We ran r2SCAN+U+rVV10 on orthorhombic CoSbO3 (space group Pca21, orthorhombic) and found that its magnetization M is 0.0 Bohr magnetons per atom.

When tetragonal NiPd5In2 (space group P4/mmm, tetragonal) is calculated with r2SCAN, the magnetization M is 0.0 Bohr magnetons per atom.